Computed values

Calculations on Pd₄AgSn (space group C2/m, No. 12) with r2SCAN (remark: metallic, and in good metals electrons carry most of the heat) yield a K/G of 3.89, a longitudinal elastic wave velocity (v_l) of 4.30 km/s, a v_t of 1.88 km/s, an average acoustic velocity of 2.12 km/s, a Debye temperature θ_D of 251 K and a minimum phonon thermal conductivity of 0.71 W/(m·K).
With r2SCAN, we obtain for hexagonal diamond Sn a Sn 5s electron count per atom (filled states) of 1.4, an occupied Sn 5s band center relative to the Fermi level of -7.90 eV, a Sn 5p electron count per atom (filled states) of 2.6 and an occupied Sn 5p band center relative to the Fermi level of -3.03 eV.